At the HSE06 level, CaMgS2 (Pmmn) shows a calculated bandgap of 3.0 eV.

According to r2SCAN+rVV10, Ti4CoNi3 (Cm) (Cm order with 25% unlike pairs) has a calculated bandgap of 0.0 eV.

At the HSE06 level, SrMoS3 (Pm-3m) (P = 3 GPa) shows a calculated bandgap of 0.0 eV.

At the HSE06 level, Sr2RhH5 (I4mm) shows a calculated bandgap of 1.1 eV.

According to SG4, WCr4Mo2 (R-3m) has a calculated bandgap of 0.0 eV.

At the GW (G0W0@r2SCAN) level, Li3BiO4 (I-43m) shows a calculated bandgap of 3.3 eV.

According to HSE03, MgTaRuCu (F-43m) has a calculated bandgap of 0.0 eV.

According to r2SCAN+SOC, PdO2F (C2221) (-1.5% (010) biaxial strain) has a calculated bandgap of 0.0 eV.

At the r2SCAN+SOC level, LaPt2Al2 (P4/nmm) shows a calculated bandgap of 0.0 eV.

According to rev-vdW-DF2, Bi2Ge3O9 (P63/m) (-3.6% (11-20) biaxial strain) has a calculated bandgap of 2.9 eV.

According to MS2, NiSiP2 (P-4m2) (-0.5% (001) biaxial strain) has a calculated bandgap of 0.0 eV.

At the HSE06+D3(BJ) level, ZnS2C2Se6F6 (R-3) shows a calculated bandgap of 0.4 eV.